compound  space group  system  functional  result
IrRuBaO₆  P312, trigonal  at 600 K  DFT (r2SCAN)  median velocity of phonons carrying heat along the best-conducting direction 1.9 km/s; median lifetime of heat-carrying phonons along the direction of highest thermal conductivity 3.1 ps
Eu₂BN₂Br  R-3m, rhombohedral  at 300 K  DFT (r2SCAN)  median velocity of phonons carrying heat along the best-conducting direction 1.4 km/s; median lifetime of heat-carrying phonons along the direction of highest thermal conductivity 11 ps
ZnSr₂AsP  Cmc2₁, orthorhombic  at 300 K  r2SCAN+rVV10  median group velocity vg of the heat carriers in the most thermally resistive direction 1.7 km/s; τ_median of heat carriers along the axis of smallest κ 3.9 ps
CaSbAsO₆  P-31c, trigonal  at 600 K  DFT (r2SCAN)  median group velocity vg of the heat carriers in the most thermally resistive direction 1.9 km/s; τ_median of heat carriers along the axis of smallest κ 6.8 ps
Hg2WO4  C2/c  at 600 K  r2SCAN+rVV10  median group velocity vg of the heat carriers in the most thermally resistive direction 0.88 km/s; τ_median of heat carriers along the axis of smallest κ 6.1 ps
ramsdellite MnO₂  Pnma, orthorhombic  at 300 K  r2SCAN+U  median velocity of phonons carrying heat along the best-conducting direction 3.9 km/s; median lifetime of heat-carrying phonons along the direction of highest thermal conductivity 16 ps
SnI₂O₆F₂  P2₁, monoclinic  at 300 K  r2SCAN+rVV10  median group velocity vg of the heat carriers in the most thermally resistive direction 1.3 km/s; τ_median of heat carriers along the axis of smallest κ 18 ps
PrKF₄  Pnma, orthorhombic  at 600 K  DFT (r2SCAN)  median group velocity vg of the heat carriers in the most thermally resistive direction 1.8 km/s; τ_median of heat carriers along the axis of smallest κ 5.1 ps
CoCs₂S₂  Ibam, orthorhombic  at 300 K  r2SCAN+rVV10  median velocity of phonons carrying heat along the best-conducting direction 1.5 km/s; median lifetime of heat-carrying phonons along the direction of highest thermal conductivity 5.9 ps
Ca11(CN2)2N6  P42/mnm  at 300 K  DFT (r2SCAN)  median velocity of phonons carrying heat along the best-conducting direction 2.3 km/s; median lifetime of heat-carrying phonons along the direction of highest thermal conductivity 1.4 ps
FeYSr₂O₅  Cmc2₁, orthorhombic  at 300 K  r2SCAN+U  median velocity of phonons carrying heat along the best-conducting direction 2.1 km/s; median lifetime of heat-carrying phonons along the direction of highest thermal conductivity 3.9 ps
MoWTe₄  P-6m2, hexagonal  at 600 K  r2SCAN+rVV10  median velocity of phonons carrying heat along the best-conducting direction 1.8 km/s; median lifetime of heat-carrying phonons along the direction of highest thermal conductivity 20 ps
ZrTe₃  P2₁/m, monoclinic  at 600 K  r2SCAN+rVV10  median velocity of phonons carrying heat along the best-conducting direction 1.6 km/s; median lifetime of heat-carrying phonons along the direction of highest thermal conductivity 8.6 ps
TiCr₂Na₂S₆  C2/m, monoclinic  at 600 K  DFT (r2SCAN)  median velocity of phonons carrying heat along the best-conducting direction 2.7 km/s; median lifetime of heat-carrying phonons along the direction of highest thermal conductivity 2.3 ps
Li2Sn(OH)6·2H2O  P21/c  at 300 K  r2SCAN+rVV10  median velocity of phonons carrying heat along the best-conducting direction 2.5 km/s; median lifetime of heat-carrying phonons along the direction of highest thermal conductivity 12 ps
WTe2  P-6m2  at 300 K  r2SCAN+rVV10  median group velocity vg of the heat carriers in the most thermally resistive direction 1.2 km/s; τ_median of heat carriers along the axis of smallest κ 160 ps